At the TASK level, the (010) facet of monoclinic ordered In0.5Ga0.5S (P21/m) (11.0 Å slab) shows an IP of 5.06 eV. According to r2SCAN meta-GGA, the (010) facet of orthorhombic Ag2ZnGeS4 (Pmn21) (13.9 Å slab) has an IP of 5.50 eV. At the mTASK level, the (110) facet of orthorhombic PbCl2 (3.6 Å slab) shows an IP of 6.92 eV. At the v2-sregTM level, an ultrathin sheet of monoclinic ordered Hf0.5Zr0.5S1.75Se0.25 (Cm) (thickness of 2 layers) shows an IP of 6.37 eV. According to rVV10, an ultrathin sheet of monoclinic InBiS (C2/m) (thickness of 3 layers) has an IP of 4.82 eV. According to DFT-LDA, the (010) facet of orthorhombic AgGaS2 (11.9 Å slab) has an IP of 6.02 eV. At the HSE06 hybrid DFT level, an ultrathin sheet of AgP2VS6 (remark: not the ground state) shows an IP of 6.76 eV. According to r2SCAN+D4, the (100) surface of Rb2K2OBr2 (I4/mmm) (10.3 Å film) has an IP of 2.57 eV.